{"compound": "clean (100)-oriented TiN surface", "system": "O atom (in C5O5W; bonded to C) of the adsorbed product of the step W(CO)6 → W(CO)5* + CO*, coverage 0.86 per nm²", "method": "RPBE ΔSCF on r2SCAN+rVV10 geometries", "remark": "its lab check passed, but had no case like this; the program warned about the relaxation's electronic state; the product may have lower forms; a charge-transfer final state, so the main line may lie higher", "O 1s binding energy (referenced to the Fermi level, calibrated to one measured line) [eV]": 532.56}
{"compound": "monoclinic zirconium(IV) oxide", "space_group": "P21/c", "system": "Al_{Zr}–Ge_{Zr}, charge 0, spin 1/2, about C1 symmetry, nucleus: Zr with 7 O at 2.03 to 2.29 Å, 2.21 Å from the atom with the most spin", "method": "HSE06 hybrid DFT", "remark": "a lower, rearranged state exists; the isotropic part lacks core polarization", "axial hyperfine parameter b of ⁹¹Zr (defined by A∥ = a + 2b) [MHz]": -0.94}
{"compound": "amorphous In-Ga-Zn-O (In:Ga:Zn = 5:1:3)", "system": "O atom (bonded to 4 In; 3.76 Å from the defect) at an O vacancy (charge +2; the missing O was bonded to 1 In and 3 Zn; nearest metals Zn at 2.2 Å, In at 2.2 Å, Zn at 2.3 Å, Zn at 2.3 Å and In at 2.8 Å)", "method": "r2SCAN meta-GGA", "remark": "such values missed their lab check; a learned potential made the glass", "C_Q(¹⁷O) [MHz]": 2.32, "asymmetry parameter of the nuclear quadrupole interaction": 0.16}
{"compound": "α-Al2O3", "space_group": "R-3c", "system": "Si on Al's site next to Si on Al's site, charge -1, spin 1/2, about C3 symmetry, nucleus: Al with 6 O at 1.84 to 2.03 Å, 3.16 Å from the atom with the most spin, mean of 3 alike", "method": "DD-PBE0 on HSE06 geometries", "remark": "this charge is never the stable one", "²⁷Al nuclear quadrupole coupling constant (NQCC) [MHz]": 2.50, "N↑ − N↓ in the atom's Voronoi cell [electrons]": 0.002}
{"compound": "Ru(0001)-(2×2)-O (hcp hollow, 1/4 ML)", "system": "band of the rock of CH3 bonded to N (mixed with the antisymmetric deformation of CH3 bonded to N; the highest in wavenumber of 3 such; 4 modes per cell) at the reacting site after the step Hf(NMe2)4 → Hf(NMe2)3* + NMe2*, 1.0 nm² cell", "method": "r2SCAN+rVV10", "remark": "such values missed their lab check in r2SCAN+rVV10; the product may have lower forms", "harmonic wave number of the lowest-energy mode in the band [1/cm]": 1220, "maximum harmonic wavenumber among the band's modes [1/cm]": 1266}
{"compound": "BP/WSSe heterobilayer (BP above, WSSe ordered Se–W–S bottom to top) in the AbA Ba stacking", "system": "sites lettered from the bottom, anions in capitals, strained to a common lattice", "method": "HSE06 on r2SCAN+rVV10 geometries", "remark": "not checked against measurements", "calculated electronic band gap [eV]": 1.40}
{"compound": "orthorhombic lead(II) zirconate", "system": "point defect Na_{Pb}, on the 4h site with 8 O neighbours at a mean 2.73 Å, in the growth that favours it most, with chemical potentials relative to the elements of -2.26 eV for Na and -1.39 eV for Pb", "method": "r2SCAN with HSE06 band edges", "remark": "not checked against measurements", "energy of formation for net charge -1 with the electron chemical potential at the VBM [eV]": 1.60, "formation energy (E_F = E_g/2) [eV]": -0.33}
{"compound": "amorphous indium zinc oxide with an atomic In:Zn ratio of 1:5", "system": "In atom (bonded to 5 O; to 6 O without the defect; 2.35 Å from the defect) at an O vacancy (charge +2; the missing O was bonded to 3 In and 1 Zn; nearest metals In at 2.3 Å, In at 2.4 Å, In at 2.7 Å, Zn at 2.8 Å and Zn at 3.2 Å)", "method": "HSE06 on r2SCAN geometries", "remark": "such values missed their lab check, which had only other elements; a learned potential made the glass", "quadrupole coupling constant C_Q of ¹¹⁵In [MHz]": -251}
{"compound": "H-terminated Ge(111) (one H per surface Ge atom)", "system": "etch step (*Ge)3GeH + F(g) → (*Ge)3Ge• + HF(g) (F• taking H), 1.25 nm² cell", "method": "RPBE//r2SCAN+rVV10", "remark": "not checked against measurements; a state is metallic, and so sensitive to the k-mesh", "relative energy of the adsorbed product state (separated reactants = 0) [eV]": -3.13, "E_des of the gaseous product [eV]": 0.13}
{"compound": "Cl interstitial in 4:1:1 (In:Ga:Zn) amorphous In-Ga-Zn oxide", "system": "charge -1, as a chloride ion, with Cl bonded to In at 2.60 Å, In at 2.77 Å, In at 2.85 Å, In at 2.87 Å", "method": "r2SCAN meta-GGA", "remark": "a learned potential made the glass", "ω_max of the defect (harmonic, host fixed) [1/cm]": 258, "Bader partial charge on that chlorine [e]": -0.71}
{"compound": "isolated Y adatom on Rh(110)", "method": "RPBE", "remark": "the same calculation in r2SCAN+rVV10 missed its lab check on metal adatoms", "adatom adsorption energy, E_ads = E(slab+atom) − E(slab) − E(atom) [eV]": -6.025}
{"compound": "gas-phase protolysis Rh(hfac)(CO)2 + CH3CH(CH3)OH → Rh(CH3CH(CH3)O)(CO)2 + Hhfac", "system": "Hhfac: hexafluoroacetylacetone (enol), hfac: hexafluoroacetylacetonate", "method": "transition-state theory with Eckart tunneling on ωB97M-V//ωB97X-D3(BJ)", "remark": "this method missed its lab check on rates; a lower saddle may exist", "log10 of the high-pressure-limit rate constant (cm³ molecule⁻¹ s⁻¹) at 100 °C": -34.1, "log10 of the high-pressure-limit rate constant (cm³ molecule⁻¹ s⁻¹) at 200 °C": -30.2, "log10 of the high-pressure-limit rate constant (cm³ molecule⁻¹ s⁻¹) at 300 °C": -27.6, "log10 of the high-pressure-limit rate constant (cm³ molecule⁻¹ s⁻¹) at 400 °C": -25.8}
{"compound": "the gas-phase ligand exchange HfH2F2 + AlH3 → HfH3F + AlH2F", "method": "PBE0-D3(BJ)//ωB97X-D3(BJ)", "remark": "not checked against measurements", "enthalpy of reaction at 298 K [kJ/mol]": 57.1}
{"compound": "clean 2×1-reconstructed diamond(001)", "system": "neutral Al atom on C's site, 1.01 nm² cell", "method": "rev-vdW-DF2//r2SCAN+rVV10", "remark": "r2SCAN+rVV10 missed its lab check; a structure isn't fully relaxed; includes a rearrangement of the surface; its electronic state is in doubt; the dopant has lost some of that site's bonds", "ΔE(9→2), negative when favorable [eV]": -4.61}
{"compound": "oxygen vacancy in amorphous In–Ga–Zn–O (In:Ga:Zn = 2:3:1)", "system": "174-atom sample no. 2", "method": "HISS + transition-state theory with r2SCAN prefactors", "remark": "a learned potential made the glass; not checked against measurements; corrected for the glass's own relaxation", "log10 of the defect diffusion coefficient in cm²/s for charge state +2 at 100 °C": -31.7}
{"compound": "amorphous In-Ga-Zn-O (In:Ga:Zn = 10:1:1)", "system": "O atom (bonded to 4 In; 3.58 Å from the defect) at an O vacancy with one H 3.3 Å away (charge -1; as H on metal; the missing O was bonded to 2 Ga and 1 Zn; the metals nearest to the vacant site are Ga at 1.6 Å, In at 2.0 Å, Ga at 2.2 Å, Zn at 3.3 Å and In at 3.7 Å)", "method": "r2SCAN meta-GGA", "remark": "not checked against measurements; a learned potential made the glass; it may ionize in a larger cell; metals trap two of the electrons, and in HSE06 such forms are almost never as stable as charge +1; includes a lasting rearrangement of the glass; without the cell's charged background, about 0.2 eV higher per unit of positive charge; with the core hole its sign may differ", "initial-state oxygen 1s core-electron binding energy minus its mean value in the film without defects [eV]": 0.04, "initial-state contribution to the O 1s binding energy shift, referenced to the same atom with no defect present [eV]": -0.30}
{"compound": "the reaction W(C2H5)Cl4* + H* → WCl4* + C2H6* on W(110)", "method": "harmonic transition-state theory on rev-vdW-DF2", "remark": "this method missed its lab check on barriers; only an estimate, as no saddle converged", "log10 of the forward rate coefficient in s⁻¹ per surface site at 200 °C, for unit coverages of the reactants": -2.2, "log10 of the forward rate coefficient in s⁻¹ per surface site at 300 °C, for unit coverages of the reactants": 0.5, "log10 of the forward rate coefficient in s⁻¹ per surface site at 400 °C, for unit coverages of the reactants": 2.4, "log10 of the backward rate constant in site⁻¹ s⁻¹ at 300 °C and unit coverages": 0.3}
{"compound": "NbC (columbium carbide)", "space_group": "Fm-3m", "system": "potassium diffusion by exchange with a vacancy, on Nb's site, paired with a vacancy of Nb", "method": "RPBE on r2SCAN geometries", "remark": "the same calculation in r2SCAN missed its lab check; the ideal crystal is unstable in this method; may not be converged with the cell's size; an upper bound", "diffusion activation energy at constant vacancy concentration [eV]": 3.37}
{"compound": "H_i defect in amorphous In-Sn oxide, cation ratio In:Sn = 5:1", "system": "charge +1, as a hydroxyl whose O is bonded to In at 2.16 Å, In at 2.27 Å, In at 2.39 Å, with the next O 2.23 Å from H", "method": "r2SCAN meta-GGA", "remark": "a learned potential made the glass; this method's wavenumbers just missed their lab check", "harmonic O-H stretching frequency [1/cm]": 3639, "length of the O–H bond [Å]": 0.973, "Bader charge of the hydrogen atom [e]": 0.58}
{"compound": "gas-phase proton-transfer reaction ScHBr2 + H2 → ScH2Br + HBr", "method": "collision-limit rate theory on ωB97M-V//ωB97X-D3(BJ)", "remark": "this method missed its lab check on rates; no saddle was found, and the real rate may be far lower", "decadic logarithm of an upper limit on the reaction rate constant in cm³ per molecule per second at 100 °C in the high-pressure limit": -37.7, "decadic logarithm of an upper limit on the reaction rate constant in cm³ per molecule per second at 200 °C in the high-pressure limit": -31.4, "decadic logarithm of an upper limit on the reaction rate constant in cm³ per molecule per second at 300 °C in the high-pressure limit": -27.3, "decadic logarithm of an upper limit on the reaction rate constant in cm³ per molecule per second at 400 °C in the high-pressure limit": -24.4}
{"compound": "cleavage of the Si–O bond in SiH3-OH by OH⁻ in aqueous solution", "system": "3 further explicit waters, etchant at 1 mol/L, associative path", "method": "LC-ωPBE-D3(BJ)/SMD//B3LYP-D4", "remark": "this method missed its lab check; the change with temperature is unreliable", "common logarithm of the transition-state theory (TST) rate per bond per second in 1 molar etchant at 80 °C": 4.8}
{"compound": "wurtzite AlN alloyed with Ca and Ti at 16.7% and 16.7% of the cation sites, respectively", "system": "(0001) film at 0% biaxial strain, one quasi-random Al32Ca8Ti8N48 cell, uniform polarization reversal through the layered hexagonal structure", "method": "HSE06 on r2SCAN+rVV10 geometries", "calculated electronic band gap (at the transition state) [eV]": 1.54}
{"compound": "Ta2N", "space_group": "P-31m", "system": "Bi on Ta's site, rich limits set by the pure elements or spontaneous vacancies, ignoring other compounds", "method": "r2SCAN meta-GGA", "remark": "not checked against measurements", "Bi impurity formation energy in the Ta-rich limit, referenced to bulk Bi [eV]": 5.67, "Bi impurity formation energy in the N-rich limit, referenced to bulk Bi [eV]": 4.13}
{"compound": "WSe2 monolayer", "system": "one impact of a neutral 25 eV Ar atom, incident along the normal, on a line that passes 0.51 Å from Se at the top and 1.48 Å from W 1.7 Å below the top, slab at 0 K", "method": "r2SCAN molecular dynamics", "remark": "not checked against measurements; one trajectory, not a mean", "number of substrate bonds left broken": 0.00}